{"compound": "GaN (10-10) surface, bare before adsorption, with 8.1 × 10¹⁴ Cl atoms/cm² adsorbed", "system": "removal of one surface atom as GaCl3(g), surface area of 0.99 nm² per cell", "method": "r²SCAN+rVV10", "remark": "not checked against measurements; a rebuilt layer, which a real surface needn't reach; an upper bound", "ΔE_removal at the most favorable site found, with any ligands drawn from the surface [eV]": 3.06}